With B2GP-PLYP-D3(BJ)//ωB97X-D3(BJ), we obtain for the gas-phase electron-impact dissociative ionization e + InHF$_2$ → InHF⁺ + F + 2e (remark: not checked against measurements) a 0 K thermochemical threshold energy of 12.42 eV.
With B2GP-PLYP-D3(BJ)//ωB97X-D3(BJ), we obtain for electron-impact ion-pair formation from gas-phase POF$_3$ giving POF$_2$⁺ and F⁻ (remark: not checked against measurements) a 0 K thermochemical threshold energy of 12.65 eV.
With PBE0-D3(BJ)//ωB97X-D3(BJ), we obtain for the gas-phase dissociative electron attachment e⁻ + Ta(OEt)4 → Ta(OEt)3 + OEt⁻ (remark: not checked against measurements) a 0 K thermochemical threshold energy of 2.29 eV.
Calculations on the gas-phase ion-pair formation e⁻ + Pt(CO)2(OH2) → Pt(CO)(OH2)⁻ + CO⁺ + e⁻ with PBE0-D3(BJ)//ωB97X-D3(BJ) (remark: not checked against measurements) yield a 0 K thermochemical threshold energy of 14.48 eV.
With CCSD(T)//ωB97X-D3(BJ), we obtain for the gas-phase dissociative ionization e⁻ + SiH3Et → SiH2Et⁺ + H + 2 e⁻ (remark: not checked against measurements) a 0 K thermochemical threshold energy of 11.02 eV.
Calculations on the gas-phase dissociative electron attachment e⁻ + WOCl4(SMe2) → WOCl3(SMe2)⁻ + Cl with ωB97M-V//ωB97X-D3(BJ) (remark: not checked against measurements; far from the other functionals) yield a 0 K thermochemical threshold energy of 0.27 eV.
Calculations on the gas-phase dissociative ionization e⁻ + NbO(NH2)3 → NbO(NH2)2⁺ + NH2 + 2 e⁻ with B2GP-PLYP-D3(BJ)//ωB97X-D3(BJ) (remark: not checked against measurements; a structure keeps a stray imaginary mode) yield a 0 K thermochemical threshold energy of 10.95 eV.
With B2GP-PLYP-D3(BJ)//ωB97X-D3(BJ), we obtain for the gas-phase dissociative ionization e⁻ + IrCp(C2H4)2 → IrCp(C2H4)⁺ + C2H4 + 2 e⁻ (remark: not checked against measurements) a 0 K thermochemical threshold energy of 9.14 eV.